Within transition-state theory on r2SCAN+rVV10, the reaction AlCl3 → AlCl2* + Cl* at a full inhibitor layer of butanethiol (bound by BuSH → C4H9* + S* + ½ H2; 2.7 per nm²), less one molecule per cell, on pristine W(110) (1.48 nm² supercell, gas pressure 10 Pa) (remark: not checked against measurements; an upper limit; with estimated vibrations) is found to have a log10 of the reaction probability per collision (250 °C) of 0.0.